DFT results

* Ca4AuCu in I422, biaxial ε∥ = +2%, (001) plane: SevenNet-0 (machine-learned potential) (remark: without LO-TO splitting) top zone-centre optical mode 152 cm^-1
* Ta3WMo2 in P4/mmm: DFT-PBEsol lowest optical phonon frequency at Γ (imaginary shown as negative) 70.35 cm^-1, phonon-limited basal-plane resistivity at room temperature 4.392 μΩ-cm, e-ph resistivity at room temperature (I ∥ c) 5.346 μΩ-cm, electron-phonon coupling constant λ 0.253, electron MFP at room temperature 16.19 nm
* Ba2OsBiO6 in R-3, pressure: 6 GPa: SevenNet-l3i5+D3(BJ) (machine-learned potential) (remark: not the ground state; without LO-TO splitting) top zone-centre optical mode 738 cm^-1
* CsCl-type LaCd in Pm-3m: DFT-HSE06 near-Fermi-level density of states (DOS, window half-width ≈ 0.2 eV) 1.130 states/eV per atom, ⟨vF⟩ 3.180 10⁵ m/s
* ordered InAs0.4P0.6 in R3m: DFT-PBEsol elastic tensor component C44 25.91 GPa, νH 0.294, empirically predicted hardness HV 4.446 GPa, longitudinal sound velocity vl (polycrystalline) 4.439 km/s, transverse wave speed cT in a polycrystalline solid 2.398 km/s, Debye temperature (elastic) 267.3 K
* zinc metasilicate in R3c: DFT-HSE06 lowest optical phonon frequency at Γ (imaginary shown as negative) 111.2 cm^-1
* NaGaGe in P63/mmc, on the lattice of NaGaSi: DFT-PBEsol calculated minimum direct band gap 0.639 eV
* MgGeAs2 in I-42d: MACE-MPA-0 (machine-learned potential) average volume per atom 26 Å³ per atom
* Hg2Zn2Se3Te in Cm, biaxial ε∥ = -1.2%, (001) plane: Stillinger-Weber (force field) strain energy per atom 2.138 meV/atom, direction-averaged in-plane stress σip (positive for tension) -1.081 GPa
* ordered Ga0.4Al0.6P in C2: PET-OMAD-S (machine-learned potential) Debye temperature (elastic) 457.2 K
* ZnIn3AsTe4 in P1: DFT-PBEsol (remark: doubtful) orientationally averaged electronic relative permittivity εr,∞ 11.74, orientationally averaged refractive index in the long-wavelength limit 3.426
* TiNbCuAl5 in P4/mmm: vdW-DF-C09 calculated electronic band gap 0.0 eV